DFT results

Bi4AsPSe3S (Cm) was studied in DFT-LDA (remark: doubtful: it includes the strain energy of another functional's geometry), where its energy relative to the composition-weighted average of Bi4As2Se3S and Bi4P2Se3S in their Cm forms equals 3.200 meV atom⁻¹.